* amorphous indium zinc oxide with an atomic In:Zn ratio of 1:2, In atom (neighbours O at 2.09, 2.17, 2.17, 2.20 and 2.22 Å; nearest metal Zn at 2.93 Å), quenched sample no. 7, free of defects: r2SCAN ΔSCF (remark: not checked against measurements; a learned potential made the glass) In 3d core-level binding energy shift relative to the In average in the defect-free film 0.40 eV
* amorphous HfO2 on amorphous InGaZnO4, In atom (bonded to 4 O at 2.16 to 2.34 Å and 1 Ga at 2.77 Å; 1.9 Å from the defect's centre; 6.3 Å into the amorphous InGaZnO4 from the other interface) at an O vacancy (charge 0; 6.3 Å into the amorphous InGaZnO4 from the interface) in a stack: PBEsol ΔSCF on HSE06 geometries (remark: atoms' shifts narrowly missed their lab check; one small model of the interface; includes a wider rearrangement of the stack) In 3d binding energy shift relative to the average inside the defect-free amorphous InGaZnO4 0.04 eV, initial-state component of the In 3d binding-energy shift, referenced to the average peak position inside the pristine a-InGaZnO4 0.37 eV, ΔBE(In 3d), final-state component, w.r.t. avg. BE inside defect-free a-InGaZnO4 -0.33 eV
* amorphous In-Zn oxide (In:Zn = 1:3), In atom (with a share of the trapped electrons; neighbours O at 2.11, 2.22 and 2.27 Å; nearest metal Zn at 2.72 Å; 1.88 Å from the defect) at an O vacancy holding one H (charge -1; as H on metal; the missing O was bonded to 3 In and 1 Zn; nearest metals Zn at 1.8 Å, In at 1.9 Å, Zn at 2.0 Å, In at 2.8 Å and In at 3.7 Å): LAK ΔSCF on r2SCAN geometries (remark: not checked against measurements; a learned potential made the glass; it may ionize in a larger cell; metals trap two of the electrons, and in HSE06 such forms are almost never as stable as charge +1; includes a lasting rearrangement of the glass; without the cell's charged background, about 0.2 eV higher per unit of positive charge) In 3d core-level binding energy shift relative to the In average in the defect-free film -0.02 eV
* amorphous In-Ga-Zn oxide (In:Ga:Zn = 2:1:1), In atom (neighbours O at 2.07, 2.14, 2.16 and 2.20 Å; H at 1.80 Å; nearest metal Ga at 3.03 Å; 1.8 Å from the defect) at an O vacancy holding two H (charge 0; as two H on metals; the missing O was bonded to 3 In; nearest metals In at 1.9 Å, In at 2.1 Å, In at 2.3 Å, In at 3.1 Å and Ga at 3.4 Å): HSE06 ΔSCF on r2SCAN geometries (remark: not checked against measurements; a learned potential made the glass) In 3d core-level binding energy shift relative to the In average in the defect-free film 0.23 eV
* a-In–Ga–Zn–O with cation ratio In:Ga:Zn = 1:1:2, In atom (with a share of the trapped electrons; neighbours O at 2.15, 2.15, 2.22 and 2.31 Å; H at 2.37 Å; nearest metal Ga at 2.74 Å; 2.03 Å from the defect) at an O vacancy holding one H (charge -1; as H on metal; the missing O was bonded to 1 In, 1 Ga and 2 Zn; nearest metals In at 2.0 Å, Zn at 2.0 Å, Zn at 2.1 Å, Ga at 2.2 Å and Zn at 3.4 Å): LAK ΔSCF on r2SCAN geometries (remark: not checked against measurements; a learned potential made the glass; metals trap two of the electrons, and in HSE06 such forms are almost never as stable as charge +1; without the cell's charged background, about 0.2 eV higher per unit of positive charge) In 3d core-level binding energy shift relative to the In average in the defect-free film -0.24 eV
* amorphous SiO2 on amorphous InGaZnO4 (model 2), In atom (bonded to 1 H at 1.91 Å and 5 O at 2.08 to 2.37 Å; bonded to the added H; 2.6 Å into the amorphous InGaZnO4 from the interface) at an O vacancy with added H (charge +1; 1.0 Å into the amorphous InGaZnO4 from the interface) in a stack: PBEsol ΔSCF on HSE06 geometries (remark: atoms' shifts narrowly missed their lab check; one small model of the interface; includes a wider rearrangement of the stack) In 3d binding energy shift relative to the average inside the defect-free amorphous InGaZnO4 0.42 eV, initial-state component of the In 3d binding-energy shift, referenced to the average peak position inside the pristine a-InGaZnO4 0.51 eV, ΔBE(In 3d), final-state component, w.r.t. avg. BE inside defect-free a-InGaZnO4 -0.09 eV
* amorphous In-Ga-Zn oxide (In:Ga:Zn = 10:1:1), In atom (neighbours O at 2.06, 2.08, 2.12, 2.15 and 2.49 Å; nearest metal In at 3.17 Å; 3.2 Å from the defect) at interstitial H (charge +1; as a hydroxyl; nearest metals In at 2.5 Å, In at 2.6 Å, In at 2.6 Å, In at 2.7 Å and In at 3.2 Å): LAK ΔSCF on r2SCAN geometries (remark: not checked against measurements; a learned potential made the glass; without the cell's charged background, about 0.2 eV higher per unit of positive charge) In 3d core-level binding energy shift relative to the In average in the defect-free film 0.27 eV
* amorphous indium zinc oxide with an atomic In:Zn ratio of 5:1, In atom (neighbours O at 2.06, 2.06 and 2.17 Å; H at 1.85 and 1.94 Å; nearest metal In at 3.25 Å; 1.75 Å from the defect) at an O vacancy holding two H (charge 0; as two H on metals; the missing O was bonded to 3 In; nearest metals In at 1.8 Å, In at 2.3 Å, In at 2.4 Å, In at 3.1 Å and In at 3.3 Å): r2SCAN ΔSCF (remark: not checked against measurements; a learned potential made the glass) In 3d core-level binding energy shift relative to the In average in the defect-free film 0.10 eV
* a-In–Ga–Zn–O with cation ratio In:Ga:Zn = 2:1:2, In atom (with a share of the trapped electrons; neighbours O at 2.21, 2.22, 2.34 and 2.64 Å; nearest metal Ga at 3.09 Å; 1.89 Å from the defect) at an O vacancy (charge 0; the missing O was bonded to 2 In and 1 Zn; nearest metals In at 1.9 Å, Zn at 2.3 Å, Zn at 2.6 Å, In at 2.7 Å and Zn at 3.2 Å): LAK ΔSCF on r2SCAN geometries (remark: not checked against measurements; a learned potential made the glass; it may ionize in a larger cell) In 3d core-level binding energy shift relative to the In average in the defect-free film -0.72 eV
* amorphous indium gallium oxide with an atomic In:Ga ratio of 1:5, In atom (with a share of the trapped electrons; neighbours O at 2.17, 2.22, 2.24, 2.31 and 2.31 Å; nearest metal Ga at 2.66 Å; 3.66 Å from the defect) at interstitial H (charge -1; as a hydroxyl; nearest metals Ga at 2.4 Å, Ga at 2.6 Å, Ga at 2.7 Å, Ga at 2.7 Å and Ga at 2.8 Å): HSE06 ΔSCF on r2SCAN geometries (remark: not checked against measurements; a learned potential made the glass; metals trap two of the electrons, and in HSE06 such forms are almost never as stable as charge +1; without the cell's charged background, about 0.2 eV higher per unit of positive charge) In 3d core-level binding energy shift relative to the In average in the defect-free film -0.36 eV
* amorphous indium gallium oxide with an atomic In:Ga ratio of 1:2, In atom (with a share of the trapped electrons; neighbours O at 2.08, 2.12 and 2.17 Å; nearest metal Ga at 2.51 Å; 5.37 Å from the defect) at an O vacancy holding one H (charge -1; as H on metal; the missing O was bonded to 3 Ga; nearest metals Ga at 1.6 Å, Ga at 2.1 Å, Ga at 2.9 Å, In at 3.1 Å and In at 3.4 Å): LAK ΔSCF on r2SCAN geometries (remark: not checked against measurements; a learned potential made the glass; metals trap two of the electrons, and in HSE06 such forms are almost never as stable as charge +1; includes a lasting rearrangement of the glass; without the cell's charged background, about 0.2 eV higher per unit of positive charge) In 3d core-level binding energy shift relative to the In average in the defect-free film -0.10 eV
* a-In–Ga–Zn–O with cation ratio In:Ga:Zn = 3:2:1, In atom (with a share of the trapped electrons; neighbours O at 2.15, 2.21, 2.28 and 2.58 Å; nearest metal In at 2.79 Å; 4.69 Å from the defect) at interstitial H (charge -1; as a hydroxyl; nearest metals Ga at 2.4 Å, In at 2.8 Å, In at 3.0 Å, In at 3.2 Å and Ga at 3.2 Å): r2SCAN ΔSCF (remark: not checked against measurements; a learned potential made the glass; it may ionize in a larger cell; metals trap two of the electrons, and in HSE06 such forms are almost never as stable as charge +1; includes a lasting rearrangement of the glass; without the cell's charged background, about 0.2 eV higher per unit of positive charge) In 3d core-level binding energy shift relative to the In average in the defect-free film -0.07 eV